Task: estimate the ωB97M-V//PBE0-D3(BJ) result for the gas-phase reaction SiF(CH3)3 → SiF(CH2)(CH3) + CH4 (remark: not checked against measurements).
Answer: 298 K enthalpy of reaction 238.6 kJ mol⁻¹

Q: What does r2SCAN give for an O atom (neighbours Ga at 1.85 Å (which has 4 O), Ga at 1.97 Å (5 O), In at 2.13 Å (6 O); 2.36 Å from the defect) at an O vacancy holding one H (charge +1; as H on metal; the missing O was bonded to 2 Ga and 1 Zn; nearest metals Ga at 1.9 Å, Zn at 1.9 Å, Ga at 2.4 Å, Ga at 2.4 Å and Ga at 3.4 Å) in amorphous indium gallium zinc oxide with an atomic ratio of In:Ga:Zn = 2:1:1 (remark: such values missed their lab check; a learned potential made the glass)?
A: The C_Q (e²qQ/h) of ¹⁷O is 4.91 MHz and the quadrupole asymmetry parameter η is 0.61.

Q: What does PBEsol on r2SCAN+rVV10 geometries give for a T-phase (P42/nmc) HfO2 (001) film with 6 layers of metal ions and vacuum on both sides (both surfaces with 1 × (2 F in place of one O) per 25 Å² cell each, indexed to a 3.6 Å × 3.6 Å × 5.2 Å cell) (remark: not checked against measurements; the film left that phase as it relaxed, and what it became depends on the search)?
A: The excess energy normalised to surface area, averaged over both sides, taking the crystal and free HF and H2O at 0 K as zero is -0.210 J m⁻², the total energy referenced to the monoclinic (P21/c) bulk crystal and isolated HF and H2O at T = 0 K is 79.2 meV per cation, the substitution energy per O replaced with 2 F, relative to the clean slab, with HF as reactant and H2O as by-product (negative if exothermic) is -2.625 eV and the unsigned vacuum potential jump ΔV_vac between opposite faces is 0.00 eV.

Q: What does ωB97M-V/SMD//B3LYP-D4 give for the aqueous cleavage of the Ge-N bond of Ge(OH)3-NHGe(OH)3 (a cluster model of the oxidised surface of a nitride of Ge) by H2O2 (keeping its O-O bond) (3 further explicit waters, etchant at 1 mol/L, associative path) (remark: this method missed its lab check; in ωB97M-V/SMD it lies below a neighboring minimum, so is no barrier from that side)?
A: The Gibbs free energy of the first transition state (Ge-O bond formation and H transfer) relative to the separated reactants at 25 °C is 46.2 kJ mol⁻¹.

Task: estimate the HSE06 on r2SCAN geometries result for an O atom (neighbours Ga at 1.80 Å (which has 3 O), Zn at 1.87 Å (4 O), Zn at 1.91 Å (4 O); 2.91 Å from the defect) at an O vacancy (charge +1; the missing O was bonded to 2 Ga and 1 Zn; nearest metals Ga at 1.7 Å, Zn at 1.9 Å, Zn at 2.5 Å, Ga at 3.2 Å and Zn at 3.6 Å) in amorphous ternary oxide containing gallium and zinc in a mole ratio of 1 to 2 (remark: a learned potential made the glass; this form is never the stable one in HSE06).
Answer: atomic s spin population ρs in the PAW sphere 0.005 electrons and p-orbital spin population in the atom's PAW sphere 0.051 electrons

Q: What does B2GP-PLYP-D3(BJ)//ωB97X-D3(BJ) give for gaseous ReO(NMe2) (name: (dimethylamido)oxorhenium) (remark: the singlet is spin-contaminated, so the true gap is probably about twice this)?
A: The relative electronic energy of the singlet (triplet = 0) is 0.26 eV.

Task: estimate the rev-vdW-DF2 result for Se-site P in free-standing 2H-MoSe2 single layer (remark: a lower bound, as the guest's own compounds aren't counted; not checked against measurements).
Answer: formation energy of the neutral defect under Mo-rich conditions, with P from black P 0.50 eV and formation energy of the neutral defect under Se-rich conditions, with P from black P 1.42 eV

Task: estimate the PBEsol (partly with r2SCAN force constants) + T-matrix and Boltzmann transport result for a H_{As} center in aluminum arsenide (AlAs) (q = 0, H displaced into an interstitial–vacancy-like geometry, n_def = 1 × 10²⁰ cm⁻³) (remark: the same calculation in r2SCAN missed its lab check).
Answer: κ_lat at 300 K with the defects modeled as pure mass disorder 44.9 W/m·K and lattice thermal conductivity at 300 K with defect scattering from force-constant changes only 20.0 W/m·K

Task: estimate the r2SCAN result for F interstitial in amorphous In-Ga-O (In:Ga = 1:2) (defect charge -1, fluoride anion with Ga–F and In–F bonds of 1.94 and 2.28 Å, respectively) (remark: a learned potential made the glass).
Answer: ω_max of the defect (harmonic, host fixed) 380 cm^-1 and Bader charge on that F atom -0.81 e

Task: estimate the scalar-relativistic r2SCAN result for a two-atom system of uncharged Na and Kr in free space (lowest electronic state found, positive when Kr carries the partial positive charge).
Answer: electric dipole moment at an internuclear distance of 1.1 Å 2.21 D, electric dipole moment at an internuclear distance of 1.2 Å 2.03 D, electric dipole moment at an internuclear distance of 1.3 Å 2.00 D, electric dipole moment at an internuclear distance of 1.4 Å 2.13 D, electric dipole moment at an internuclear distance of 1.5 Å 2.34 D and electric dipole moment at an internuclear distance of 1.6 Å 2.55 D

Q: What does PBEsol give for Fe on Zn's site in ZnInGaO4 (space group R3m) (ordered model, charge +1, 5 unpaired electrons) (remark: its small supercell probably lowers the symmetry)?
A: The separation between the iron atom and each of its 2 nearest oxygen atoms is 1.92 angstrom, the Fe–O stretching force constant for the 2 nearest O neighbors is 7.6 eV/Å², the 3rd to 4th shortest Fe–O interatomic distance is 1.92 angstrom, the spring constant for stretching between iron and the 3rd to 4th closest oxygen atoms is 7.9 eV/Å², the separation between iron and its 5th closest neighboring oxygen atom is 2.39 angstrom and the bond-stretching force constant k between Fe and its 5th closest O atom is -1.0 eV/Å².

Task: estimate the optB88-vdW//r2SCAN+rVV10 result for bis(cyclopentadienyl)ruthenium adsorbed on a full inhibitor layer of aniline (bound by aniline → C6H6N* + ½ H2; 4.5 per nm²) on clean TiN(100) surface (surface cell area 1.78 nm²) (remark: not checked against measurements; its electronic state is in doubt).
Answer: E_ads of the molecule (negative = bound) -0.66 eV

Q: What does RPBE//rev-vdW-DF2 give for (CH3)3CNH2* dissociation to CH3C(CH2)(CH3)NH2* and H* on the Mo/N termination of β-Mo2N(001) (remark: not checked against measurements)?
A: The reaction energy at infinite separation of the adsorbed species is 0.09 eV.

Q: What does transition-state theory on rev-vdW-DF2//r2SCAN+rVV10 give for HfCl4 adsorbed on a full inhibitor layer of butylphosphonic acid (bound by BuPO3H2 + H* → PC4H10O3* + H2; 5.1 per nm²), less one molecule per cell, on Si(100) (2×1) reconstructed surface with every dimer atom capped by one H (surface cell area 1.18 nm²) (remark: not checked against measurements; with estimated vibrations)?
A: The Arrhenius activation energy of molecular desorption at 250 °C is 0.71 eV, the decadic logarithm of the molecular desorption rate constant in s⁻¹ at 150 °C is 8.9, the decadic logarithm of the molecular desorption rate constant in s⁻¹ at 250 °C is 10.5 and the decadic logarithm of the molecular desorption rate constant in s⁻¹ at 350 °C is 11.6.

Task: estimate the ωB97M-V/SMD//B3LYP-D4 result for the aqueous cleavage of the Ti-N bond of Ti(OOH)(OH)2-NHTi(OH)3 (a cluster model of titanium nitride in peroxide) by water (3 extra explicit H2O, pure water, hydrolysis reaction) (remark: this method missed its lab check; the change with temperature is unreliable; the metal has fewer neighbors than in many solids, so may react far more easily than its film; the metal may hold too few waters; ωB97M-V's barriers on metals are below measured ones; forms with a further bridge, which can be much lower, were left out).
Answer: Gibbs energy of activation at 80 °C taken as the largest increase from the reactants or any preceding minimum 23.7 kJ mol⁻¹, lg(k/s⁻¹) per bond from Eyring theory in pure H2O at 80 °C 9.4, Gibbs energy of activation at 160 °C taken as the largest increase from the reactants or any preceding minimum 33.5 kJ mol⁻¹ and lg(k/s⁻¹) per bond from Eyring theory in pure H2O at 160 °C 8.9

Task: estimate the ωB97M-V//ωB97X-D3(BJ) result for the gas-phase reaction NH3 + SiH(NH2)3 → H2 + Si(NH2)4 (second reactant: a molecular model of a hydride on nitride; surface modeled: silicon nitride) (remark: not checked against measurements).
Answer: H(products) − H(reactants) at 298 K -64.3 kJ mol⁻¹, molar Gibbs energy change on reaction at 100 °C and a pressure of 1 bar -45.9 kJ mol⁻¹, molar Gibbs energy change on reaction at 200 °C and a pressure of 1 bar -41.6 kJ mol⁻¹, molar Gibbs energy change on reaction at 300 °C and a pressure of 1 bar -37.7 kJ mol⁻¹ and molar Gibbs energy change on reaction at 400 °C and a pressure of 1 bar -34.1 kJ mol⁻¹